With r2SCAN on HSE06 geometries, we obtain for a complex of a Sc substitutional on Hf and a Sc substitutional on Hf in baddeleyite-type HfO2 (charge -1, spin 1/2, about C1 symmetry, nucleus: Sc with 7 O at 2.06 to 2.33 Å, part of the defect, 2.17 Å from the atom with the most spin) (remark: transition-metal guests' couplings missed their lab check; this charge is never the stable one) an isotropic ⁴⁵Sc hyperfine coupling constant A_iso of -15.2 MHz and a ⁴⁵Sc dipolar hyperfine coupling constant T (A∥ = a_iso + 2T) of -0.26 MHz.
Calculations on Sc on Al's site in α-Al2O3 in R-3c (charge -1, spin 1/2, about C1 symmetry, nucleus: Sc with 6 O at 2.04 to 2.19 Å, part of the defect and with the most spin) with PBEsol on HSE06 geometries (remark: transition-metal guests' couplings missed their lab check; the orbital term is left out, and may be large) yield an isotropic ⁴⁵Sc hyperfine coupling constant A_iso of 12.5 MHz and a ⁴⁵Sc dipolar hyperfine coupling constant T (A∥ = a_iso + 2T) of 27.7 MHz.
With HSE, we obtain for a complex of a Sc substitutional on Si and a vanadium substitutional on Si in 4H-SiC in No. 186 (4H polytype, charge -1, spin 1/2, on the quasi-cubic site of Si and the quasi-cubic site of Si, about C1 symmetry, nucleus: Sc with 4 C at 2.10 to 2.14 Å, part of the defect, 3.09 Å from the atom with the most spin) (remark: transition-metal guests' couplings missed their lab check) an isotropic ⁴⁵Sc hyperfine coupling constant A_iso of -13.6 MHz and a ⁴⁵Sc dipolar hyperfine coupling constant T (A∥ = a_iso + 2T) of -1.84 MHz.